DFT results

* cubic Pd-Ga compound Pd7Ga (Fm-3m): linear response in r2SCAN r2SCAN electron-phonon coupling constant λ including any spin-orbit correction 0.35
* orthorhombic barium yttrium oxide Ba2Y2O5 (Pbam): r²SCAN computed band-gap energy 3.30 eV
* trigonal magnesium indium selenide Mg2In2Se5 (P-3m1): AMSET without the carriers' screening of phonons (r2SCAN's bands fitted to HSE06's, with spin-orbit coupling) μe (AMSET, 900 K) 46 cm2/V·s, n-type PF_max at 900 K calculated with AMSET 2.9 μW/(cm K²), Seebeck coefficient calculated with AMSET at 900 K and an electron concentration of 10¹⁹ cm⁻³ -207 uV/K, maximum n-type thermoelectric figure of merit at 900 K for an assumed κL 0.22, AMSET electron mobility along the second-best axis at 900 K 50 cm2/V·s, polar optical phonon scattering rate of electrons in the pure crystal at 900 K 197.9 per ps
* monoclinic zirconium aluminum sulfide Zr4Al2S (C2/m), (20-1) surface: r²SCAN work function Φ 4.10 eV
* MgCdSe2 (Pna21): HSE computed minimum direct band gap 2.64 eV
* orthorhombic Ca-Au-Al compound CaAu10Al2 (Fmmm): r²SCAN computed band-gap energy 0.00 eV
* orthorhombic bismuth indium sulfide BiInS2 (Pmc21), (011) surface: r2SCAN+rVV10 surface energy γ 0.53 J/m^2
* Hf2NiGa3 (R-3m): GGA-PBEsol resistivity of a square wire of width 8 nm at room temperature 41.3 micro-ohm cm